First-principles data

When the reaction Zr(C2H5)Cl3* + H* → ZrCl3* + C2H6* on Al-terminated D023-ZrAl3(110) is calculated with RPBE//rev-vdW-DF2 (remark: the saddle is only one stage's, and another may be higher; DFT didn't follow the whole path), the activation barrier from the separately adsorbed reactants is 0.59 eV.

When the elementary step (CH3)2NNH2* + O* ⟶ CH3N(CH2)NH2* + OH* on O-precovered Ru(0001) at 9.8 O per nm² (1.02 nm² cell) is calculated with r²SCAN+rVV10//rev-vdW-DF2 (remark: the same calculation in rev-vdW-DF2 missed its lab check on clean surfaces' barriers), the activation barrier from the separately adsorbed reactants is 1.33 eV and the energy of the transition state less that on the clean surface, both relative to the gas is 0.67 eV.

We ran r²SCAN+rVV10//rev-vdW-DF2 on the reaction Ir(EtCp)(cod)* + O* → Ir(cyclo[CCH2CH2CHCHCH2CH2CH])(EtCp)* + OH* on Ir(111) precovered with 5.0 O per nm² (1.61 nm² cell, cod: 1,5-cyclooctadiene) (remark: the same calculation in rev-vdW-DF2 missed its lab check on clean surfaces' barriers; a lower path, on which other bonds change too, may exist; only an estimate, as no saddle converged) and found that its activation barrier from the separately adsorbed reactants is 0.90 eV.

We ran optB88-vdW//rev-vdW-DF2 on the reaction Mo(CH2CHCH2)Cp(CO)2* + O* → Mo(CH2CHCH)Cp(CO)2* + OH* on Mo(110) precovered with 4.6 O per nm² (1.75 nm² cell) (remark: the same calculation in rev-vdW-DF2 missed its lab check on clean surfaces' barriers) and found that its activation barrier from the separately adsorbed reactants is 1.65 eV.

We ran rev-vdW-DF2 on the reaction cyclo[CH(O)CH2CH2CHCHCH2CH2CH]* + O* → cyclo[CCH(O)CH2CH2CHCHCH2CH2]* + OH* on Rh(100) (remark: this method missed its lab check) and found that its activation barrier from the separately adsorbed reactants is 0.84 eV.